| compound | symmetry | case | method | remark | result |
|---|---|---|---|---|---|
| C2/m β-Ga2O3 with 1.11% Se substitution on the O sublattice (6.3×10²⁰ dopants/cm³) | - | periodic neutral dopants, site beside 3 Ga (1 of them tetrahedral), r2SCAN lattice of the undoped material, SOC not included | r2SCAN | not checked against measurements | conduction band velocity normalized to the undoped band's at the level one electron per dopant would reach (corrected for the dopant array's band folding) 1.01; unfolded conduction-band spectral weight at the Fermi level expected for one electron per dopant 97 %; relative Se weight in conduction-band states at the one-electron-per-dopant filling level 0.9 %; percentage contribution of the replaced atom to the undoped conduction band, at the level it would fill to if each dopant gave one electron 0.6 % |
| amorphous indium gallium oxide with an atomic In:Ga ratio of 2:1 | - | Ga atom (neighbours O at 1.90, 1.93, 1.94 and 2.06 Å; H at 1.57 Å; nearest metal Ga at 3.04 Å; 1.57 Å from the defect) at an O vacancy holding one H (charge -1; as H on metal; the missing O was bonded to 1 In and 2 Ga; nearest metals In at 1.5 Å, Ga at 2.1 Å, Ga at 2.1 Å, In at 3.2 Å and Ga at 3.4 Å) | r2SCAN | such values missed their lab check; a learned potential made the glass; the structure isn't a minimum in HSE06; it may ionize in a larger cell; metals trap two of the electrons, and in HSE06 such forms are almost never as stable as charge +1 | ⁷¹Ga C_Q -15.0 MHz; EFG asymmetry parameter η 0.37 |
| freestanding (110)-oriented rutile TiO2 (P42/mnm) film 6 cation layers thick | - | 2x1 cell, bare film, Ce-doped at 1 Ti sites, cell area 38 Å², dopants at the surface cation sites | LDA on r²SCAN+rVV10 geometries | the same calculation in r2SCAN+rVV10 missed its lab check | segregation energy of Ce from the film's middle, negative if favorable -0.772 eV per Ce |
| (111)-oriented TiN with one NH on every N site of the next growth layer | - | C atom (bonded to 3 H and Al; one of 2 alike) of intact adsorbed AlMe2Cl, surface coverage 1.08 nm⁻² | r²SCAN on r²SCAN+rVV10 geometries | an idealized termination; a bond of the surface opens | ground-state Bader charge of C -0.67 e |
| the fifth transition state in the aqueous cleavage of the Si-N bond of SiCl(OH)2-NHSiH3 (a cluster model of nitride with leftover Cl) by HF with H3PO4 | - | 3 further explicit waters, etchant at 1 mol/L, its parts already together, associative path; at this point: Si-N breaks | ωB97M-V/SMD//B3LYP-D4 | - | Wiberg bond index of the Si–N bond to the leaving group 0.07; IAO charge on the central Si atom 1.82 e; IAO-derived partial atomic charge on the N being displaced -1.02 e |
| V2N | P-31m | titanium at an interstitial site | PBEsol on r²SCAN geometries | not checked against measurements; it pushes an atom of V off its site | E_sol(Ti) vs. bulk Ti 4.69 eV |
| zinc-blende CdS | - | lead substituting for cadmium | DD-RSH-CAM | - | PL band width W(300 K) for electron capture by the +1 state 0.39 eV |
| α-phase Ga2O3 (space group R-3c) with 3.12% of the Ga atoms replaced by In (1.3×10²¹ cm⁻³) | - | periodically doped with neutral impurities, r2SCAN cell parameters from before doping, excluding SOC | TASK on r²SCAN geometries | not checked against measurements | conduction band velocity normalized to the undoped band's at the level one electron per dopant would reach (corrected for the dopant array's band folding) 1; unfolded conduction-band spectral weight at the Fermi level expected for one electron per dopant 99 %; relative In weight in conduction-band states at the one-electron-per-dopant filling level 2.5 %; percentage contribution of the replaced atom to the undoped conduction band, at the level it would fill to if each dopant gave one electron 1.7 % |
| rearranged amorphous Si3N4 with NH2 and NH groups | - | one impact of a neutral 5 eV O atom, incidence ⊥ surface, N 1.12 Å off the incident axis at depth 4.2 Å, Si 0.41 Å off it at depth 5.2 Å, slab T = 0 K, depth from the top host atom (+ below, − above) | r²SCAN molecular dynamics | one trajectory, not a mean; a learned potential made the glass | instantaneous penetration depth of the projectile at 266.9 fs 4.00 angstrom |
| transition state for the gas-phase protolysis reaction TaF5 + CH3CH2OH → Ta(CH3CH2O)F4 + HF | - | on the singlet surface | ωB97X-D3(BJ) | - | Ta-F distance (breaking bond) 2.24 angstrom; Mayer bond order (MBO) of the Ta–F bond being broken 0.38; H-O distance (breaking bond) 1.38 angstrom; Mayer bond order (MBO) of the H–O bond being broken 0.28; r(Ta–O) for the bond being formed 2.00 angstrom; Mayer bond order of the forming Ta-O bond 0.82 |
| reaction Ru(CH2CHCH2)2(cod)* → Ru(CH2CHCH2)2* + cod* on Ru(0001) precovered with 1.9 CH2CHCH2 per nm² | - | 1.59 nm² cell, cod: 1,5-cyclooctadiene | harmonic transition-state theory on rev-vdW-DF2 | this method missed its lab check on clean surfaces' barriers; DFT didn't follow the whole path; the saddle is mainly another motion than the bond's breaking; may be too fast, as any rise to the separated fragments isn't counted | log10(kf/s⁻¹) at 200 °C -5.6; log10(kf/s⁻¹) at 300 °C -2.0; log10(kf/s⁻¹) at 400 °C 0.5; log10 of the reactive sticking coefficient at 300 °C, neglecting site blocking by the layer -8.0 |
| Ir(111) clean surface | - | reaction Ru(EtCp)2 → C14H17Ru* + H* (dissociative adsorption), A = 1.02 nm² per surface cell | rev-vdW-DF2//r²SCAN+rVV10 | not checked against measurements | precursor-state adsorption energy before reaction (negative = bound) -1.03 eV |
| TaB2 | P6/mmm | F migration by the interstitial mechanism | r²SCAN+rVV10 on rescaled r²SCAN geometries | not checked against measurements; the real crystal is probably full of vacancies, unlike this ideal one | activation barrier for 3D migration neglecting zero-point vibrational energy 1.15 eV; energy barrier to diffusion in 3D with zero-point vibrational energy from r2SCAN 1.13 eV |
| an O vacancy with added N near the interface of HfO2 on GaN(0001) | - | 0.8 Å into the amorphous HfO2 from interface 1, the Ga face, (0001), of GaN against HfO2 | HSE06 | one site in one model | M_tot (spin) for charge state +1 0.00 μB; nearest-neighbor distance of the N atom, to O, charge state +1 1.459 angstrom; intrinsic atomic orbital charge, N atom, q = +1 -0.52 e |
| Σ5 (210)[001] symmetric tilt GB in CsCl-type NiAl with Ti on Al sites | - | boundary loaded with 2.73 solute atoms per nm² | r2SCAN | - | minimum Ti-Ni distance 2.45 angstrom; minimum Ti-Al distance 2.87 angstrom; net Bader charge of the Ti solute atom 1.37 e; additional expansion perpendicular to the boundary plane vs. the clean boundary 0.01 angstrom |
| cleavage of the Si–O bond by aqueous F⁻ in the SiF3-OSiH3 cluster model of SiO2 | - | no extra explicit H2O, [etchant] = 1 M, associative mechanism | ωB97M-V/SMD//B3LYP-D4 | this method missed its lab check; rough, as its top isn't a saddle; with so few waters the barrier may be far off | gas-phase electronic component of the free-energy barrier at 25 °C 196.5 kJ mol⁻¹; solvation contribution to the Gibbs free energy of activation (implicit solvent, 25 °C) -39.4 kJ mol⁻¹; ΔZPE term of the free-energy barrier ΔG‡ at 25 °C -6.3 kJ mol⁻¹; thermal enthalpy contribution to ΔG‡ at 25 °C 1.4 kJ mol⁻¹; −TΔS‡ at 25 °C -4.6 kJ mol⁻¹ |
| Ti atom inserted into amorphous Al3O3N | - | charge state 0, averaged over the lowest-energy site in each cell | r²SCAN+rVV10 on r²SCAN geometries | not checked against measurements; a learned potential made the glass | E_sol vs. bulk Ti 1.72 eV; formation energy with μ_Ti set to the energy of an isolated Ti atom -3.15 eV |
| alpha-quartz GeO2 | - | fluorine substituting for oxygen complexed with fluorine substituting for oxygen, charge +1, spin 1/2, about C1 symmetry, nucleus: Ge with 3 O at 1.73 to 2.08 Å, part of the defect and with the most spin | HSE06 | this charge is never the stable one; the isotropic part lacks core polarization | ⁷³Ge Fermi contact hyperfine interaction -994 MHz; uniaxial part (A∥ − A_iso)/2 of the Ge-73 hyperfine tensor -17.2 MHz |
| pristine Mo(110) | - | surface Mo atom (bonded to 10 Mo, and to N, C and Co of the adsorbate; 0.2 Å above the adsorbate-free surface's top heavy atom; one of 2 alike) beside intact adsorbed Co(CO)3(NO), surface coverage 0.89 nm⁻² | r²SCAN on r²SCAN+rVV10 geometries | - | ground-state Bader charge of Mo 0.51 e; Mo Bader charge (core-hole state, incl. hole charge) 0.06 e |
| La2O3 (0001) (hexagonal, hydroxylated, 10.0 OH/nm²) | - | reaction O-La(iPrCp)2* + H2O → O-La(iPrCp)(OH)* + iPrCpH (co-reactant's ligand exchange; following O-H* + La(iPrCp)3 → O-La(iPrCp)2* + iPrCpH; the grafted La is bonded to one O and two OH of the surface), A = 1.20 nm² per surface cell | r²SCAN+rVV10 | not checked against measurements | precursor-state adsorption energy before reaction (negative = bound) -0.80 eV; ΔE_rxn from the separated reactants to the separated products 0.95 eV; reaction energy for the lowest-energy site found, between separated reactants and separated products 0.28 eV; ΔE_rxn from the separated reactants to the adsorbed products, prior to desorption -0.15 eV; product desorption energy 1.09 eV |
| SnO2 (P42/mnm) with S on 1.04% of the O sites (5.7×10²⁰ cm⁻³) | - | periodic array of neutral dopants, at the undoped r2SCAN lattice, site symmetry m, no spin-orbit coupling | r2SCAN | not checked against measurements; another form is close in energy, and other methods may prefer it | host-core-aligned shift of the valence band maximum (VBM) with doping -0.049 eV; Bloch spectral weight of the VB edge 85 %; VBM weight on S 2.6 %; dopant-induced CB edge shift (host-core reference) 0.054 eV; spectral weight retained by the conduction band edge 99 %; percentage contribution of sulfur to the conduction band minimum (CBM) 0.8 % |
| WSi2 | I4/mmm | Rh migration by the vacancy mechanism, on Si's site, paired with a vacancy of Si | PBEsol on r²SCAN geometries | not checked against measurements; may not be converged with the cell's size | solute–vacancy binding enthalpy at 0 K (positive when the pair is bound) 0.26 eV |
| reaction SiN(CH3)2* + H* → HN(CH3)2* + Si* on Si/Ti-terminated Ti5Si3(0001) | - | - | rev-vdW-DF2 | the program warned about an electronic state; the saddle is only one stage's, and another may be higher; a much lower path may exist; DFT didn't follow the whole path | N–Si distance in the transition state, breaking bond 1.94 angstrom; N-H bond length in the transition state (forming bond) 1.37 angstrom; imaginary frequency of the transition state (magnitude, rigid slab) 1105 cm^-1; net Bader charge of the adsorbate at the transition state -0.66 e; ZPE correction to the forward barrier -0.05 eV |
| reaction Hf(NH2)CpCl2* → Hf(NH2)CpCl* + Cl* on Hf/N-terminated HfN(100) | - | - | optB88-vdW//rev-vdW-DF2 | this method puts whole depositions too far uphill | surface reaction energy ΔE, each adsorbate in its own cell 0.10 eV |
| interstitial H near the interface of SiO2 on relaxed Si0.25Ge0.75(001) | - | 1.5 Å into the amorphous SiO2 from interface 2, bonded to 1 O at charge +1, bonded to 1 Si at charge -1, Fermi level at the VBM of Si0.25Ge0.75, against H2 molecules | r2SCAN | one site in one model; the H stays a proton, with its electrons on the stack's own atoms; not checked against measurements | E^f (q = 0) 1.33 eV |
| wurtzite GaN alloyed with Gd at 33.3% of the cation sites | - | (0001) epitaxial film, biaxial strain of +2%, alloy modelled by one Ga32Gd16N48 SQS, spatially uniform P reversal passing through hexagonal BN-like layers | HSE06 on r²SCAN+rVV10 geometries | 4f levels left out | theoretical Eg (at the transition state) 2.32 eV |
| the reaction Al(N(CH3)2)(hfac)* → Al(N(CH3)2)* + hfac* on Al/Cu-terminated θ-CuAl2(101) | - | hfac: hexafluoroacetylacetonate | RPBE//rev-vdW-DF2 | the surface itself rearranges; a much lower path may exist; DFT didn't follow the whole path; the top lies below the separated reactants or products | forward barrier Ea,fwd, referenced to the adsorbed reactant 1.42 eV |
| fluorinated β-Ga2O3(010), with 11.6 F per nm² | - | ligand transfer F* + CCl4 → Cl* + CFCl3, which hands Cl to a top Ga atom (originally bonded to 3 F and 2 O), 1.37 nm² cell | r²SCAN+rVV10 | not checked against measurements; the surface is metastable, as it has a lower form | lowest bound-state energy found, referenced to the separated reactants -1.25 eV |
| amorphous oxide with a metal composition of In:Ga:Zn = 10:1:1 | - | O atom (of a hydroxyl; neighbours In at 2.01 Å (which has 5 O), In at 2.16 Å (6 O), In at 2.49 Å (5 O); H at 1.043 Å; 1.04 Å from the defect) at interstitial H (charge +1; as a hydroxyl; nearest metals In at 2.5 Å, In at 2.6 Å, In at 2.6 Å, In at 2.7 Å and In at 3.2 Å) | r²SCAN with half a core hole | such values missed their lab check; a learned potential made the glass | O K-edge absorption onset shift relative to the same atom without the defect 1.75 eV; shift in the center of gravity of the O K-edge absorption relative to the same atom without the defect 1.67 eV |
| an α-In2Se3-type monolayer of In2SSe2 (Se-In-S-In-Se from the bottom) | - | relaxed from a polar start, fourfold metal below and sixfold above | r²SCAN+rVV10 | - | in-plane lattice constant 3.990 angstrom |
| As on the Si site at the metastable C54 TiSi2(001)‖N-terminated wurtzite AlN(000-1) coincidence interface | - | interfacial area of 0.79 nm² per solute, 4:9 surface-cell matching, rotated 0.1°, strains of 2.5% and 1.9% applied to AlN, a the shortest and c the longest lattice axis | PBEsol | the same calculation in r2SCAN missed its lab check; an idealized interface, with no sites tried inside the AlN; the clean interface may be only metastable; a lower, rearranged form isn't counted; may depend strongly on the coverage; the conductor would break within itself first; the fracture surfaces are metastable | Δ(2γ_int) per solute atom in the Rice-Wang model, solute on the TiSi2 fracture surface (negative = embrittling) -0.53 eV |
| RuSi | Pm-3m | vacancy-assisted nickel migration, Ru-site substitutional–vacancy pair, vacancy also on the Ru site | optB86b-vdW on r²SCAN geometries | not checked against measurements | solute–vacancy binding enthalpy at 0 K (positive when the pair is bound) 0.25 eV |